Computed values

Compound & Space group & System & Method & Remark & Result \\
\hline
K2LaO6I & Fm-3m & neutral I vacancy, 40-atom cell & N12 & doubtful: the moment doesn't fit the electron count, so bands are partly filled on this k-mesh & M$_{tot}$ per cell 0.843 μB; largest local magnetic moment (spin contribution) 0.056 μB \\
orthorhombic IrTe$_{3}$Y$_{4}$ & Cmmm & Y$_{Te}^{×}$ (site 1 of 2), 32-atom cell, μ$_{i}$ = μ$_{i}$(pure element) & optB88-vdW & doubtful: it includes the strain energy of another functional's geometry & defect formation enthalpy ΔH$_{f}$ 5.1 eV \\
tetragonal Al$_{2}$CaZn$_{2}$ & P4/nmm & - & DFT-PBEsol & - & lowest zone-centre optic mode frequency (negative when imaginary) 70.60 cm-1 \\
Sn2SiGe2 & C2/m & - & TM & doubtful: it includes the strain energy of another functional's geometry & formation energy per atom 0.1 eV atom⁻¹ \\